Crystal, Space group, System, Method, Remark, Result
wurtzite AlN, P63mc, "Ni on Al's site, charge -2, spin 1/2, about Cs symmetry, nucleus: N with 4 Al at 1.88 to 1.90 Å, 3.18 Å from the atom with the most spin", r²SCAN on HSE06 geometries, in a test radical the isotropic part was over 25% off the all-electron value, isotropic ¹⁴N hyperfine coupling a 3.02 MHz; axial ¹⁴N hyperfine coupling b (A∥ = a + 2b) 0.57 MHz
clean Rh(111) surface, -, "C atom (in C3NiO3; bonded to O and Ni) of the adsorbed product of the step Ni(CO)4 → Ni(CO)3* + CO*, surface coverage 1.01 nm⁻²", PBEsol ΔSCF on r²SCAN+rVV10 geometries, "its lab check passed, but had no case like this; the product may have lower forms", "core-level C 1s binding energy (from the Fermi level, calibrated to one measured line) 285.91 eV"
amorphous SiO2 surface model (OH coverage = 4.1 nm⁻²), -, "band of the C-C stretch of CH bonded to two C and Hf (the lower in wavenumber of 2 such; one mode per cell) at the reacting site before the step O-H* + O-Hf(C5H5)(NMe2)2* → (O)2Hf(C5H5)(NMe2)* + HNMe2 (earlier: HfCp(NMe2)3 binds at O-H and loses NMe2 as HNMe2), A_cell = 1.5 nm²", DFT (PBEsol), "one small patch, and a learned potential made the glass", mean length of the stretching bonds 1.419 Å
free-standing (101) slab of nonpolar orthorhombic (Pbcn) Hf0.5Zr0.5O2 with 8 cation layers, -, "cations ordered in alternating Hf and Zr planes, 3 H2O added to each face of the 41 Å² surface cell, Miller indices for a 4.9 × 5.7 × 5.2 Å cell", one-shot HSE06 on r²SCAN+rVV10 orbitals and geometries, not checked against measurements, energy relative to the bulk monoclinic (P21/c) phase and free H2O at 0 K 70.8 meV per cation; energy of the crystal that it was cut from relative to the bulk monoclinic (P21/c) phase 82.2 meV per cation
(0001)-oriented α-Al2O3 with its surface hydroxylated to 15.3 bridging OH per nm², -, "surface O atom (bonded to H and 2 Al, and to Zn of the adsorbate; 0.1 Å above the adsorbate-free surface's top heavy atom) beside the adsorbed product of the step O-H* + O-ZnEt* → (O)2Zn* + C2H6 (earlier: ZnEt2 binds at O-H and loses Et as C2H6), surface coverage 0.73 nm⁻²", r²SCAN on r²SCAN+rVV10 geometries, the product may have lower forms, "Bader charge of O (ground state) -1.44 e; Bader charge of O (with the core hole, counting its charge) -0.89 e"
silicon-I, -, "complex of a Se substitutional and a Ga substitutional, ground-state structure at each charge state q", hybrid DFT (HSE06), -, lowest principal value of the elastic dipole (positive if it expands the crystal) (charge 0) 2.1 eV; middle principal value of the elastic dipole (positive if it expands the crystal) (charge 0) 5.7 eV; highest principal value of the elastic dipole (positive if it expands the crystal) (charge 0) 5.7 eV
Al7BN8, Cm, "interstitial Ta, an ordered alloy, with the pure elements as reservoirs", hybrid DFT (HSE06), a lower state may be missing; an unsure finite-size correction; a hybrid suits this metal reservoir poorly; not checked against measurements, formation energy with Fermi level at valence band top (charge +5) -5.40 eV
gas-phase dissociative electron attachment e⁻ + Hf(OMe)3(OSiMe3) → Hf(OMe)2(OSiMe3) + OCH3⁻, -, -, ωB97M-V//ωB97X-D3(BJ), not checked against measurements, thermochemical threshold energy at 0 K 3.68 eV
hydroxylated (-111) face of monoclinic-phase HfO2 with singly coordinated OH at 2.3 nm⁻² and bridging OH at 2.3 nm⁻², -, "band of the antisymmetric Hf-O stretch of O bonded to three Hf and Mo (mixed with the Mo-O stretch of O bonded to three Hf and Mo; the highest in wavenumber of 3 such; one mode per cell) at the reacting site after the step O-MoF5* + H2O → O-MoF4(OH)* + HF (earlier: MoF6 binds at O-H and loses F as HF), A_cell = 1.3 nm²", r²SCAN+rVV10, "such values missed their lab check in r2SCAN+rVV10; other bonds also changed, which the equation doesn't show; the product may have lower forms; less sure, as it couples to atoms that were held", harmonic wavenumber 573 cm-1; harmonic wavenumber with D in place of H 564 cm-1
corundum-type gallium oxide, -, "F in an interstitial position, charge state -1", HSE06 (partly with r²SCAN force constants) + T-matrix, not checked against measurements; the defect's scattering is probably a little low; a charged defect's resonance can depend on the cell's size, "lowest resonant phonon-scattering frequency (sharp or broad, from the scattering phase shifts) 4.1 THz"
surface obtained by adding 8.4 Br atoms per nm² to bare Cu(110), -, "recoil ejection of Br from the surface, Br atom 0.16 Å below the topmost atom, with 5 Br-Cu bonds to the surface, recoil along the outward surface normal, 0.72 nm² cell, 0 K", RPBE on r²SCAN geometries, the same calculation in r2SCAN missed its lab check on differences between elements' cohesive energies, frozen-atom removal energy (to take neutral Br far away with every atom frozen) 1.98 eV
"a rearranged form of fluorinated hexagonal La2O3(0001), with F, after adsorbing 3.3 HF per nm²", -, 1.20 nm² cell, r²SCAN+rVV10, "a rebuilt layer, which a real surface needn't reach", highest occupied level of the slab's upper half (relative to vacuum) -5.94 eV; lowest unoccupied level of the slab's upper half (relative to vacuum) -0.95 eV
C-type yttrium oxide, -, "complex of a substitutional Si impurity at the Y site and a substitutional F impurity at the O site, charge 0, C1 symmetry, atom: the defect's F, with 3 Y as neighbours", DFT (r2SCAN), -, "single-atom (Einstein) wavenumber (stiffest axis, with all other atoms held) 400 cm-1; single-atom (Einstein) wavenumber (middle axis, with all other atoms held) 268 cm-1; single-atom (Einstein) wavenumber (softest axis, with all other atoms held) 175 cm-1"
zinc-blende GaAs, F-43m, "interstitial W, charge +2, spin 1, about C3v symmetry, nucleus: W with 4 Ga at 2.56 to 2.69 Å and 6 As at 2.78 to 2.85 Å, part of the defect and with the most spin", hybrid DFT (HSE06), "transition-metal guests' couplings missed their lab check; the orbital term is left out, and may be large; the isotropic part lacks core polarization; in a test radical the isotropic part was over 25% off the all-electron value", axial ¹⁸³W hyperfine coupling b (A∥ = a + 2b) -10.0 MHz
a bilayer of PtSSe (S-Pt-Se from the bottom) on SnS2 in AbC BaC stacking, -, "sites lettered from the bottom, anions in capitals, strained to a common lattice", optB86b-vdW, not checked against measurements, valence band maximum relative to the vacuum above -5.541 eV; conduction band minimum relative to the vacuum above -4.900 eV
Ru substituting for Co at the coincidence interface of Si-terminated CoSi2(111) with Ta-terminated WC-type TaN(0001), -, "substituting on the most open Co site, one solute atom per 0.86 nm², matched at 7:12 surface cells, rotated by 10.9°, TaN strained by -2.2% and -2.2%", DFT (r2SCAN), "not checked against measurements; an idealized interface, with no sites tried inside the TaN", segregation energy from a substitutional site in bulk CoSi2 (negative if bound) -1.07 eV
solid Mn(C5H4tBu)2, -, "molecular crystal, space group P21/c, 2 formula units per primitive cell", rev-vdW-DF2, this method missed its lab check on differences between like compounds, change in zero-point energy on sublimation -4.4 kJ/mol
wurtzite gallium nitride, -, "complex of H in an interstitial position and a substitutional Sn impurity at the Ga site, spin state with total moment 0 μB for defect charge +2 and 1 μB for defect charge +1, metastable form of the defect at charge +2", HISS, "one charge is never the lowest (negative U); the pair isn't bound at some charges; one vibration describes it poorly; such barriers missed their lab check, and real ones can be far lower", classical capture barrier from the configuration-coordinate curves (hole capture at charge +1) 1.23 eV
non-crystalline InGaZnO4 formed by cooling at 270 kelvin per picosecond, -, "O atom (of a hydroxyl; neighbours Zn at 2.04 Å (which has 4 O), In at 2.15 Å (5 O), In at 2.28 Å (4 O); H at 1.005 Å; 1.01 Å from the defect) at interstitial H (charge -1; as a hydroxyl; nearest metals In at 2.4 Å, In at 2.6 Å, Zn at 2.6 Å, Zn at 2.8 Å and Ga at 2.9 Å)", HSE06 ΔSCF on r²SCAN geometries, "a learned potential made the glass; it may ionize in a larger cell; metals trap two of the electrons, and in HSE06 such forms are almost never as stable as charge +1; includes a lasting rearrangement of the glass; without the cell's charged background, about 0.2 eV higher per unit of positive charge", core-level O 1s binding-energy shift (relative to its element's mean in the defect-free film) 0.86 eV
first transition state in the aqueous cleavage of the Si-H bond of SiH(NH2)2-H (a cluster model of hydrogen-rich nitride or polysilazane) by water, -, "3 further explicit waters, in pure water, associative path; at this point: Si-O forms and H transfer", ωB97M-V/SMD//B3LYP-D4, -, Si-H Wiberg bond order (bond to the leaving group) 0.86; intrinsic atomic orbital charge on the central Si 1.24 e; intrinsic atomic orbital charge on the leaving H -0.21 e; Si-O Wiberg bond order (forming bond) 0.22
zirconium nitride (ZrN), Fm-3m, "In diffusion via vacancies, N-site substitutional–vacancy pair, vacancy also on the N site", RPBE on r²SCAN geometries, not checked against measurements, solute-vacancy binding energy (positive if they attract) 0.20 eV
O_i near the SiO2/Si-strained Si0.75Ge0.25(110) interface, -, "0.6 Å into the Si0.75Ge0.25 from interface 1, bonded to 2 Si at charge 0, Fermi level at the VBM of Si0.75Ge0.25, against O2 molecules", HISS, one site in one model; not checked against measurements, formation energy (charge 0) -3.22 eV
MoO2F2(a) → MoO2F(a) + F(a) on the Mo(110) surface with a preadsorbed aluminum density of 14.3 atoms/nm², -, lateral cell area: 1.12 nm², harmonic transition-state theory on rev-vdW-DF2, "this method missed its lab check on clean surfaces' barriers; an adsorbed state may be short-lived; it may split as it lands; may be too fast, as any rise to the separated fragments isn't counted", log10 of the forward rate constant in s⁻¹ (200 °C) 12.5; log10 of the forward rate constant in s⁻¹ (300 °C) 12.6; log10 of the forward rate constant in s⁻¹ (400 °C) 12.6
MgO, Fm-3m, "Na on Mg's site next to interstitial H, charge -1, spin 1/2, about C3v symmetry, nucleus: O with 1 H at 2.00 Å and 6 Mg at 2.05 to 2.19 Å, 2.0 Å from the atom with the most spin", hybrid DFT (HSE06), this charge is never the stable one, principal ¹⁷O hyperfine value (smallest in size) -58.2 MHz; principal ¹⁷O hyperfine value (middle in size) -58.2 MHz; principal ¹⁷O hyperfine value (largest in size) -107 MHz; core-polarization part of the isotropic ¹⁷O hyperfine coupling 12.7 MHz
ZnSe (F-43m) with Al on 3.12% of the Zn sites (6.9×10²⁰ cm⁻³), -, "periodic array of neutral dopants, at the undoped r2SCAN lattice, no spin-orbit coupling", DFT (r2SCAN), not checked against measurements; the sampled k-points may miss some valleys, Fermi level above the conduction band edge (undoped host with as many electrons in jellium) 1.167 eV
3C-silicon carbide, F-43m, "substitutional Sc impurity at the Si site, ground-state structure at each charge state q", DD-r²SCAN, not checked against measurements, "isotropic principal value of the elastic dipole (positive if it expands the crystal) (charge -1, Fermi level at the valence band top) 14.9 eV"
uncoated rutile-phase GeO2(110), -, "ordered monolayer of the thiol C6H6S (R-SH → RS* + H*, R = phenyl, H* on a surface anion), 3.74 molecules per square nanometre, with 2 in the computational cell", BEEF-vdW on rev-vdW-DF2 geometries, not checked against measurements; sensitive to the slab's thickness, "reaction energy per molecule (from the uncoated surface and the gas, negative if favourable) -0.82 eV"
InAl3P4, P-43m, "interstitial Cl, an ordered alloy", G0W0@r²SCAN + r²SCAN relaxation energies, a lower state may be missing; the host's gap may be too narrow; not converged with the cell's size; not checked against measurements, transition level above valence band (+1/-1) 1.48 eV
amorphous gallium-zinc oxide (2:1 Ga:Zn), -, "Zn atom (neighbours O at 1.94, 1.98, 2.05, 2.22 and 2.27 Å; nearest metal Ga at 3.12 Å; 3.34 Å from the defect) at an O vacancy with one H 3.6 Å away (charge 0; as H on metal; the missing O was bonded to 2 Ga and 1 Zn; the metals nearest to the vacant site are Ga at 1.6 Å, Ga at 1.8 Å, Zn at 2.1 Å, Ga at 3.2 Å and Ga at 3.3 Å)", LAK on r²SCAN geometries, not checked against measurements; a learned potential made the glass; the isotropic part lacks core polarization; this form is never the stable one in HSE06, isotropic ⁶⁷Zn hyperfine coupling 13.3 MHz; principal ⁶⁷Zn hyperfine value (smallest in size) 11.9 MHz; principal ⁶⁷Zn hyperfine value (middle in size) 12.5 MHz; principal ⁶⁷Zn hyperfine value (largest in size) 15.4 MHz
Zn_Ti substitutional defect in amorphous Ti47N33O20, -, average over sites, PBEsol on r²SCAN geometries, not checked against measurements; a learned potential made the glass, substitution energy (against bulk Zn and bulk Ti) 3.66 eV
SiBr3N(CH3)2* → SiBr2N(CH3)2* + Br* on Si-terminated ZrSi2(021) (c < a < b), -, -, rev-vdW-DF2, this method missed its lab check, activation barrier from the adsorbed reactant 0.20 eV; energy of the transition state relative to the gas-phase reactant -0.57 eV
a 5-atom Sn cluster on Pt(111), -, "lowest form found, unreacted with the surface", DFT (PBEsol), the same calculation in r2SCAN+rVV10 missed its lab check; the program warned about an electronic state, binding energy per atom against free atoms (positive if bound) 5.14 eV